Calculated properties

transition-state theory on r2SCAN+rVV10 with PBEsol's prefactor predicts that a single Ta adatom on W(211) (remark: this method missed its lab check on barriers; the program warned about an electronic state; the slab's magnetism may be an artefact) has a hopping rate per path in the second easiest direction at 25 °C of 4.1e-43 s⁻¹, a hopping rate per path in the second easiest direction at 100 °C of 4.2e-32 s⁻¹, a hopping rate per path in the second easiest direction at 250 °C of 1.5e-19 s⁻¹ and a hopping rate per path in the second easiest direction at 400 °C of 1.4e-12 s⁻¹.

transition-state theory on HSE06//r2SCAN+rVV10 with r2SCAN+rVV10's prefactor gives a single H adatom on clean InAs(110) (remark: the same calculation in r2SCAN+rVV10 missed its lab check on barriers; the program warned about an electronic state) a hopping rate per path in the second easiest direction at 25 °C of 7.6e-08 s⁻¹, a hopping rate per path in the second easiest direction at 100 °C of 0.00094 s⁻¹, a hopping rate per path in the second easiest direction at 250 °C of 46 s⁻¹ and a hopping rate per path in the second easiest direction at 400 °C of 19000 s⁻¹.

transition-state theory on HSE06//r2SCAN+rVV10 with r2SCAN+rVV10's prefactor gives a lone Pt adatom on bare wurtzite ZnO(10-10) (remark: the same calculation in r2SCAN+rVV10 missed its lab check on barriers; the adatom is metastable, as it's lower once it enters or rearranges the surface) a hopping rate per path in the second easiest direction at 25 °C of 1.1e-13 s⁻¹, a hopping rate per path in the second easiest direction at 100 °C of 1.4e-08 s⁻¹, a hopping rate per path in the second easiest direction at 250 °C of 0.0087 s⁻¹ and a hopping rate per path in the second easiest direction at 400 °C of 14 s⁻¹.

transition-state theory on r2SCAN+rVV10 predicts that a single O adatom on bare InP(110) (remark: this method missed its lab check on barriers) has a hopping rate per path in the second easiest direction at 25 °C of 3.8e-25 s⁻¹, a hopping rate per path in the second easiest direction at 100 °C of 1.1e-17 s⁻¹, a hopping rate per path in the second easiest direction at 250 °C of 3.7e-09 s⁻¹ and a hopping rate per path in the second easiest direction at 400 °C of 0.00020 s⁻¹.

transition-state theory on PBEsol with r2SCAN+rVV10's prefactor predicts that an isolated Ag adatom on clean m-HfO2(-111) (remark: the same calculation in r2SCAN+rVV10 missed its lab check on barriers) has a hopping rate per path in the second easiest direction at 25 °C of 2.7e+07 s⁻¹, a hopping rate per path in the second easiest direction at 100 °C of 2.8e+08 s⁻¹, a hopping rate per path in the second easiest direction at 250 °C of 4e+09 s⁻¹ and a hopping rate per path in the second easiest direction at 400 °C of 1.7e+10 s⁻¹.